Calculations on ordered RhAl0.5In0.5 in Fm-3m, cubic (superlattice with 1/1 periodicity) with OFR2 yield a cell volume per atom of 14.8 Å³ per atom.
With LDA, we obtain for a sheet of ordered In0.5Ga0.5Se (remark: doubtful) an EA of 4.33 eV.
With PET-OMAD-S (machine-learned potential), we obtain for Ir3Rh3Sn2 in R-3m, rhombohedral (superlattice with 1/1 periodicity) a K0 of 259 GPa.
Calculations on TaV5 in P-3m1 with GGA-PBEsol yield an enthalpy of formation of 0.03 eV/atom.